When Au₂TiAl [#225] is calculated with DFT (r2SCAN), the theoretical band gap is 0.0 eV.
We ran rev-vdW-DF2 on HgSnSe [Cmme] (+2% biaxial strain in the (001) plane) (remark: doubtful) and found that its energy relative to the unstrained cell is 6.757 meV/atom.
We ran PET-OMAD-S (machine-learned potential) on Hf₄PtPd [#123] and found that its elastic constant C44 is 81.80 GPa, its Poisson's ratio (Hill average) is 0.339, its longitudinal speed of sound in a polycrystal is 3.718 km/s, its transverse speed of sound in a polycrystal is 1.833 km/s and its elastic Debye temperature is 230.2 K.
We ran hybrid DFT (HSE06) on rock-salt ZrN [#225] (biaxial ε_∥ = -1.6%, (111) plane) and found that its lowest optical phonon at the zone centre (negative if imaginary) is 520.4 cm⁻¹.
We ran r2SCAN+D3(BJ) on CdHfF₆ [#225] and found that its volume is 19 Å³ per atom.
We ran AM05 on La₃ZrO [#221] and found that its Poisson's ratio (Hill average) is 0.291, its longitudinal speed of sound in a polycrystal is 3.994 km/s, its transverse speed of sound in a polycrystal is 2.168 km/s and its elastic Debye temperature is 245.8 K.
We ran DFT (r2SCAN) on MgMoO₄ [#14] and found that its mean electron mass is 3.40 electron masses.
When Rb2CaZnF6 [Fm-3m] is calculated with DFT (PBEsol), the bulk modulus is 65 GPa.